Calculated properties

We ran r2SCAN+rVV10 on C₁₂H₈Eu₂N₄O₁₄ (C2/c, #15) and found that its 5d-projected electron count per Eu site in the occupied bands is 1.2, its centre of gravity of the occupied Eu 5d states with respect to the top of the valence band is -4.11 eV, its 4f-projected electron count per Eu site in the occupied bands is 6.2, its centre of gravity of the occupied Eu 4f states with respect to the top of the valence band is -0.95 eV, its 2p-projected electron count per C site in the occupied bands is 2.2 and its centre of gravity of the occupied C 2p states with respect to the top of the valence band is -5.64 eV.

When Hf₂K₂S₅ (C2/c, #15) is calculated with r2SCAN meta-GGA, the r²SCAN energy gap without spin-orbit interaction is 2.46 eV.

We ran r2SCAN meta-GGA on IrSnAuS₃ (Cmcm, #63) and found that its ε1 at 633 nm is 14 and its optical dielectric constant (imaginary part, 633 nm) is 9.5.

We ran r2SCAN+rVV10 on CaTlCsCl₆ (P312, #149) and found that its energy separation ΔE to the next valence band is 0.00 eV.

When the 121Sb Mössbauer resonance in ZnPd₅Sb (P4/mmm, #123) is calculated with r2SCAN meta-GGA, the Sb isomer shift relative to InSb is 1.76 mm/s, the antimony nuclear quadrupole coupling e²Qq is 2.69 mm/s, the electric field gradient Vzz at Sb is -6.13 ×10²¹ V/m² and the asymmetry parameter of the electric field gradient at Sb is 0.00.

We ran r2SCAN meta-GGA on SnCu₄Hf (F4̄3m, #216) and found that its C_abs/V of a small sphere in water (400–700 nm) is 14 μm²/μm³ and its C_abs/V of a small sphere in water (700–1350 nm) is 3.2 μm²/μm³.

When Y5ZrZn4 (P4/mmm) is calculated with r2SCAN meta-GGA, the Y 4d contribution to N(EF) in states per eV per Y atom is 1.20, the Zr 4d contribution to N(EF) in states per eV per Zr atom is 0.78 and the Zn 3d contribution to N(EF) in states per eV per Zn atom is 0.022.

When Eu₂Si (Pnma, #62) is calculated with r2SCAN meta-GGA, the bulk modulus is 33 GPa.

We ran r2SCAN meta-GGA on Ga₂MgF₆ (C2/c, #15) and found that its effective mass mn* for electrons 27° away from [101] is 0.66 m_e, its electron effective mass along b is 0.72 m_e and its effective mass mn* for electrons 27° away from [101̄] is 0.99 m_e.

When La6Rh3Ag (P21/m) is calculated with r2SCAN meta-GGA, the ρ × λ (worst axis) is 67.2 ×10⁻¹⁶ Ω m².

We ran HSE06 hybrid DFT on C₁₁H₁₃NO (P2₁, #4) and found that its calculated Eg^dir is 4.31 eV and its calculated E_gap with SO coupling is 4.19 eV.

We ran r2SCAN meta-GGA on Sn₃ZnRh₄Ca₂ (P4̄m2, #115) and found that its electronic density of states at the Fermi level N(EF) is 0.43 per eV per atom.

When AuNaKSb (Amm2, #38) is calculated with HSE06 hybrid DFT, the calculated energy band gap is 0.91 eV.

When AlGa₂Ni₃ (P4/mmm, #123) is calculated with r2SCAN meta-GGA, the C_abs/V of a small sphere in water (400–700 nm) is 21 μm²/μm³ and the C_abs/V of a small sphere in water (700–1350 nm) is 10 μm²/μm³.

We ran r2SCAN+U on TaScMn₂O₆ (P2₁/c, #14) and found that its C11 is 283 GPa, its C12 is 137 GPa, its C13 is 103 GPa, its C22 is 337 GPa, its C23 is 114 GPa and its C33 is 308 GPa.

We ran r2SCAN meta-GGA on Sn₂Pd₄Ba₃ (C2/m, #12) and found that its electronic density of states at the Fermi level N(EF) is 0.57 per eV per atom.